{"formula": "Zr₂Mg", "sg": "I4/mmm", "xc": "PET-OMAD-S (machine-learned potential)", "remark": "without LO-TO splitting", "ω_max(Γ) [cm-1]": 231}
{"formula": "In₂Al₃As₄Sb", "sg": "R3m", "case": "on the lattice of In2Al3P4Sb", "xc": "DFT-PBEsol", "remark": "without LO-TO splitting", "ω_max(Γ) [cm-1]": 399}
{"formula": "CuIn₂AsSe₂", "sg": "I4̄m2", "xc": "BEEF-vdW", "remark": "without LO-TO splitting", "ω_max(Γ) [cm-1]": 207}
{"formula": "LaH2Br", "sg": "R-3m", "case": "at 4.5 GPa", "xc": "DFT (LDA)", "remark": "without LO-TO splitting", "ω_max(Γ) [cm-1]": 1201}
{"formula": "LaIr₂B₂C", "sg": "I4/mmm", "xc": "DFT-r2SCAN", "remark": "without LO-TO splitting", "ω_max(Γ) [cm-1]": 1181}
{"formula": "Zr₃N₂", "sg": "R3̄m", "case": "+1.2% uniaxial strain along [1-100]", "xc": "PET-MAD-S 1.6 (machine-learned potential)", "remark": "without LO-TO splitting", "ω_max(Γ) [cm-1]": 457}
{"formula": "Ti4N3", "sg": "R-3m", "xc": "DFT-PBEsol", "remark": "without LO-TO splitting", "ω_max(Γ) [cm-1]": 615}
{"formula": "CuBiOTe", "sg": "P4/nmm", "case": "+1.5% uniaxial strain along [100], other dimensions held", "xc": "DFT-PBEsol", "remark": "without LO-TO splitting", "ω_max(Γ) [cm-1]": 369}
{"formula": "SbO2", "sg": "C2/m", "xc": "r2SCAN+D3(BJ)", "remark": "without LO-TO splitting", "ω_max(Γ) [cm-1]": 870}
{"formula": "Mg₂YCu₂", "sg": "I4/mmm", "case": "on the lattice of Mg2YPd2", "xc": "DFT-PBEsol", "remark": "without LO-TO splitting", "ω_max(Γ) [cm-1]": 332}
{"formula": "CsBeAs", "sg": "P4/nmm", "xc": "DFT-r2SCAN", "remark": "without LO-TO splitting", "ω_max(Γ) [cm-1]": 498}
{"formula": "Cd2Zn3STe4", "sg": "R3m", "xc": "Stillinger-Weber (force field)", "remark": "without LO-TO splitting", "ω_max(Γ) [cm-1]": 387}
{"formula": "In₂Sn", "sg": "C2/m", "xc": "DFT-PBEsol", "remark": "without LO-TO splitting", "ω_max(Γ) [cm-1]": 112}
{"formula": "LaScZn₄", "sg": "P6/mmm", "xc": "DFT-PBEsol", "remark": "without LO-TO splitting", "ω_max(Γ) [cm-1]": 212}
{"formula": "Ag₂CuIn", "sg": "P4/mmm", "xc": "DFT-r2SCAN", "remark": "without LO-TO splitting", "ω_max(Γ) [cm-1]": 169}
{"formula": "K₂ZnGeCl₆", "sg": "R3", "case": "-1.5% biaxial strain in the (10-10) plane", "xc": "DFT-HSE06", "remark": "without LO-TO splitting", "ω_max(Γ) [cm-1]": 347}